Compound & System & Method & Remark & Result \\
\hline
SiH$_{2}$(GeH$_{3}$)-H cluster modelling SiGe, with its Si-H bond oxidized by CH3C(O)OOH + HF in aqueous solution & microsolvated by 3 additional waters, 1 M etchant with its components preassociated, oxidation via a stepwise route & r2SCAN-D4/SMD//B3LYP-D4 & this method missed its lab check & G$_{rel}$ of the reactant complex (RC) at 25 °C, with the infinitely separated reactants set to zero 26.2 kJ mol⁻¹; Gibbs free energy change for forming the intermediate adduct from the separated reactants at 25 °C 92.1 kJ mol⁻¹; Gibbs free energy of TS2 (H–O bond formation, Si–H and O–O bond cleavage) relative to the separated reactants at 25 °C 96.5 kJ mol⁻¹; free energy of the product complex with respect to the isolated reactants at 25 °C -387.4 kJ mol⁻¹ \\
the aqueous cleavage of the Ge-Si bond of GeH2(SiH3)-SiH3 (a cluster model of SiGe) by F⁻ & 2 further explicit waters, etchant at 1 mol/L, direct path with no adduct & r2SCAN-D4/SMD//B3LYP-D4 & this method missed its lab check & G$_{rel}$ of the reactant complex (RC) at 25 °C, with the infinitely separated reactants set to zero 34.2 kJ mol⁻¹; Gibbs energy of the first transition state relative to the separated reactants (Ge-F forms, Ge-O forms and Ge-Si breaks, 25 °C) 159.0 kJ/mol; Gibbs free energy of the intermediate (bond cleaved, new group on the central atom) relative to the separated reactants at 25 °C 152.5 kJ mol⁻¹; G$_{rel}$ of the 2nd TS (H transfer, 25 °C, reference: reactants at infinite separation) 144.7 kJ mol⁻¹; free energy of the product complex with respect to the isolated reactants at 25 °C 46.6 kJ mol⁻¹ \\